PBE gives tetragonal SnSiGe2 (I-42d, tetragonal) (-3% biaxial strain in the (001) plane) an E_strained − E_unstrained of 16.42 meV per atom and an average in-plane stress (σ_xx + σ_yy)/2 (tensile > 0) of -3.558 GPa.

PET-OMAD-S (machine-learned potential) gives tetragonal Hf2ZrTiO8 (P-4m2, tetragonal) (+2.4% biaxial strain in the (001) plane, other dimensions held) an E_strained − E_unstrained of 20.04 meV per atom and an average in-plane stress (σ_xx + σ_yy)/2 (tensile > 0) of 9.514 GPa.

SevenNet-0 (machine-learned potential) gives tetragonal La2RuAlO6 (I4/m, tetragonal) (-0.5% biaxial strain in the (001) plane) an E_strained − E_unstrained of 0.439 meV per atom and an average in-plane stress (σ_xx + σ_yy)/2 (tensile > 0) of -1.231 GPa.

PET-OMAD-S (machine-learned potential) gives orthorhombic HfNbO4 (Pmmn, orthorhombic) (+0.5% biaxial strain in the (001) plane) an E_strained − E_unstrained of 0.933 meV per atom and an average in-plane stress (σ_xx + σ_yy)/2 (tensile > 0) of 2.823 GPa.

PET-OMAD-S (machine-learned potential) gives rhombohedral Mg3Zn4S2Se5 (R3m, rhombohedral) (+3.38% shear strain between [1-100] and [0001]) an E_strained − E_unstrained of 1.410 meV per atom and a shear component of the stress tensor of 0.586 GPa.

EAM (force field) predicts that PtAgCu3 (R3m) (+2.4% biaxial strain in the (11-20) plane) has an E_strained − E_unstrained of 9.142 meV per atom and an average in-plane stress (σ_xx + σ_yy)/2 (tensile > 0) of 4.468 GPa.

PET-OMat-S (machine-learned potential) predicts that monoclinic HfTi2Ni2Si3 (Pm, monoclinic) (+3% biaxial strain in the (001) plane, other dimensions held) has an E_strained − E_unstrained of 22.52 meV per atom and an average in-plane stress (σ_xx + σ_yy)/2 (tensile > 0) of 7.568 GPa.

PET-OMat-S+D3(BJ) (machine-learned potential) predicts that trigonal ZrMo2O8 (P-3m1, trigonal) (+1.5% biaxial strain in the (0001) plane, other dimensions held) has an E_strained − E_unstrained of 3.634 meV per atom and an average in-plane stress (σ_xx + σ_yy)/2 (tensile > 0) of 2.252 GPa.

SevenNet-l3i5+D3(BJ) (machine-learned potential) predicts that trigonal GeC (P3m1, trigonal) (-1.5% biaxial strain in the (0001) plane) has an E_strained − E_unstrained of 7.811 meV per atom and an average in-plane stress (σ_xx + σ_yy)/2 (tensile > 0) of -7.272 GPa.

PBE gives orthorhombic BaPbTi2O6 (Imm2, orthorhombic) (-1.5% biaxial strain in the (001) plane) an E_strained − E_unstrained of 5.620 meV per atom and an average in-plane stress (σ_xx + σ_yy)/2 (tensile > 0) of -4.612 GPa.

GFN1-xTB (tight binding) predicts that trigonal WMoS3Se (P3m1, trigonal) (-1% biaxial strain in the (0001) plane) (remark: doubtful: it relaxed to a cell whose proportions differ from the given one's by over 8%) has an E_strained − E_unstrained of 2.287 meV per atom and an average in-plane stress (σ_xx + σ_yy)/2 (tensile > 0) of -2.112 GPa.

PET-OMAD-S (machine-learned potential) predicts that orthorhombic WMo4 (Fmmm, orthorhombic) (+3.6% shear strain between [001] and [010]) has an E_strained − E_unstrained of 7.560 meV per atom and a shear component of the stress tensor of 4.394 GPa.